DFT results

NbWS2Te2 (P-6m2) by PBEsol -> N(E) within ~0.2 eV of EF 0.809 states/eV per atom
TaPd2 (I4/mmm) by LDA -> N(E) within ~0.2 eV of EF 0.531 states/eV per atom, mean magnitude of the group velocity on the Fermi surface 3.992 10⁵ m/s
Sr2Zn2GeSn (P-6m2) by SCAN+rVV10 -> N(E) within ~0.2 eV of EF 0.251 states/eV per atom
tetragonal Cu2PbTe4Zn (I-42m, No. 121) by LDA -> N(E) within ~0.2 eV of EF 0.317 states/eV per atom